Q: What does hybrid DFT (HSE06) give for HfSnCl6 (No. 148)?
A: The theoretical minimum direct energy gap is 3.67 eV and the theoretical band-gap energy (incl. SOC) is 3.51 eV.

Q: What does hybrid DFT (HSE06) give for Y3Au3Bi4 (No. 160)?
A: The theoretical energy gap is 0.0 eV.

Task: estimate the DFT (r2SCAN) result for LuMgF5 (No. 14).
Answer: E_f -4.1 eV per atom

Task: estimate the r²SCAN+rVV10 result for Li2ZnSnTe4 (No. 82).
Answer: G-modulus 13 GPa and Young's modulus 33 GPa

Task: estimate the DFT (r2SCAN) result for RbFe3Te3 (No. 11).
Answer: bulk modulus 23 GPa

Q: What does DFT (r2SCAN) give for NaAgF4 (No. 140)?
A: The mass per unit volume is 4.35 g/cc, the energy relative to competing phases is -87 meV per atom and the cohesive energy is 3.13 eV per atom.
In experiments on NaAgF4 (I4/mcm), the density is 4.23 g/cm³ (KBrF4 type, powder, X-ray density).

Task: estimate the a fit to the RPA's screening (on r²SCAN's bands) result for Cd2Ge2Te3Se (R3m).
Answer: inverse screening length μ 1.16 Å⁻¹

Task: estimate the r²SCAN with independent particles and HSE06's gap, where absorption reaches 1 per μm result for AgUS3 (R-3) (remark: by direct transitions alone, 0.09 eV above the indirect gap).
Answer: optical absorption edge taken at α = 1 μm⁻¹ 2.01 eV